Simulation summary

formula	symmetry	case	measured	method	remark	result
WHfO$_{4}$	P2$_{1}$	-	-	SevenNet-0 (machine-learned potential)	-	shear modulus (Hill average) 53.32 GPa; Young's modulus (Hill average) 144.1 GPa; Poisson's ratio (Hill average) 0.351; longitudinal speed of sound in a polycrystal 4.831 km/s; transverse speed of sound in a polycrystal 2.315 km/s; elastic Debye temperature 339.8 K
Sn$_{3}$ZrS$_{8}$	P2/m	free-standing 2D crystal, number of layers: 2	-	HSE06@PBE	-	electron affinity 5.49 eV
RuMo$_{2}$N$_{3}$	Cc	neutral $\mathrm{V_{N}}$ (next to 5 Mo and 1 Ru), periodic cell with 36 atoms	-	r²SCAN	-	mean outward shift of the defect site's first shell of neighbours -0.028 Å; largest shift of a host atom 0.141 Å
(11$\bar{2}$0) Ga$_{2}$InPAs$_{2}$ surface	P3m1	thickness t = 4.0 Å	-	HSE	-	electron affinity 3.34 eV
In$_{3}$Se$_{2}$S	Cm	free-standing 2D crystal, number of layers: 2	-	optB88-vdW	doubtful	ionization energy 5.81 eV
ZrHf	P$\bar{6}$m2	neutral $\mathrm{V_{Zr}}$, 36-atom supercell, Hf-rich conditions	-	r²SCAN	-	formation energy 2.41 eV
ZnCdO$_{2}$	P3m1	neutral $\mathrm{V_{Zn}}$ (site 2 of 2), 32 atoms per supercell, pure elements as reference	-	SevenNet-0 (machine-learned potential)	-	formation energy 4.92 eV
As$_{2}$Sb$_{2}$SeTe$_{2}$S$_{3}$	-	free-standing 2D crystal	-	GGA-PBEsol	-	formation energy -0.08 eV per atom
GeBiSbTe4	P2/m	sheet, 1 layer	-	rev-vdW-DF2	-	ionization energy 5.21 eV
B2 caesium chloride	-	-	band gap 8.3 eV	HSE06@PBE	-	computed smallest direct gap 6.649 eV
rutile vanadium(IV) oxide	-	neutral $\mathrm{Vac_{O}}$, 24-atom supercell, O-rich conditions	-	LAK	doubtful: it includes the strain energy of another functional's geometry	formation energy 3.81 eV
(010) zinc germanium dinitride surface	P2$_{1}$/c	thickness t = 9.6 Å	-	RPBE	-	electron affinity 3.95 eV